Simulation summary

1. B2PBi in R3m: PET-OMAD-S (machine-learned potential) atomic volume 16 Å3/atom
2. Bi2O2S in P-3m1: PET-OMat-S (machine-learned potential) atomic volume 19 Å3/atom
3. VW3Si2C6 in P3m1, at 2.5 GPa: hybrid DFT (HSE06) atomic volume 11 Å3/atom
4. Zr2ScMg in P4mm: DFT (PBEsol) atomic volume 22 Å3/atom
5. InZn2YMg in F222: r2SCAN+SOC atomic volume 21 Å3/atom
6. Ge5SSe2Te2 in R3m: DFT (PBEsol) atomic volume 23 Å3/atom
7. Cd2BaCs2O4 in C2/m: DFT (r2SCAN) atomic volume 23 Å3/atom
8. MnMoS4 in P2/m: rVV10 (remark: doubtful) atomic volume 19 Å3/atom
9. Al3InBa in F222: DFT (r2SCAN) atomic volume 25 Å3/atom
10. Al3NiTa2 in R-3m: mBEEF atomic volume 14 Å3/atom
11. Hf2N2Se in Immm: DFT (r2SCAN) atomic volume 17 Å3/atom
12. Ca5SrP3At3 in Cm, at 4.5 GPa: DFT (r2SCAN) atomic volume 29 Å3/atom